Simulation summary

Task: estimate the r2SCAN result for a Zn atom (with a share of the trapped electrons; neighbours O at 1.93 and 1.97 Å; nearest metal Zn at 2.47 Å; 1.83 Å from the defect) at an O vacancy (charge 0; the missing O was bonded to 5 Zn; nearest metals Zn at 1.7 Å, Zn at 1.8 Å, Zn at 2.0 Å, Zn at 2.1 Å and Zn at 2.5 Å) in amorphous In-Zn-O with In:Zn = 1:2 (remark: such values missed their lab check; a learned potential made the glass; it may ionize in a larger cell).
Answer: ⁶⁷Zn quadrupole coupling C_Q (eQV_zz/h) 41.0 MHz and η (EFG) 0.49

Q: What does r2SCAN give for a Zn atom (neighbours O at 1.98, 2.05 and 2.16 Å; H at 1.67 Å; nearest metal Zn at 2.85 Å; 1.67 Å from the defect) at interstitial H (charge -1; as H on metal; nearest metals Zn at 1.7 Å, Zn at 1.7 Å, Zn at 2.2 Å, Zn at 2.8 Å and Zn at 3.4 Å) in amorphous Ga-Zn-O with Ga:Zn = 1:5 (remark: such values missed their lab check; a learned potential made the glass; usually not the lowest form at this charge)?
A: The ⁶⁷Zn quadrupole coupling C_Q (eQV_zz/h) is -22.6 MHz and the η (EFG) is 0.64.

Task: estimate the r2SCAN result for a Zn atom (bonded to 4 O; 2.44 Å from the defect) at interstitial H (charge -1; as a hydroxyl; nearest metals Zn at 2.4 Å, Zn at 2.4 Å, Ga at 2.5 Å, Zn at 2.9 Å and Zn at 3.1 Å) in amorphous Ga-Zn oxide (Ga:Zn = 1:2) (remark: such values missed their lab check; a learned potential made the glass; metals trap two of the electrons, and in HSE06 such forms are almost never as stable as charge +1; includes a lasting rearrangement of the glass).
Answer: ⁶⁷Zn quadrupole coupling C_Q (eQV_zz/h) 38.1 MHz and η (EFG) 0.02

Task: estimate the LAK on r2SCAN geometries result for a Zn atom (bonded to 4 O; 2.52 Å from the defect) at an O vacancy holding one H (charge +1; as H on metal; the missing O was bonded to 2 In and 2 Zn; nearest metals Zn at 2.0 Å, In at 2.1 Å, In at 2.4 Å, Zn at 2.5 Å and Zn at 3.5 Å) in amorphous phase of In-Ga-Zn-O with 2:1:3 cation stoichiometry (remark: such values missed their lab check; a learned potential made the glass).
Answer: ⁶⁷Zn quadrupole coupling C_Q (eQV_zz/h) 28.1 MHz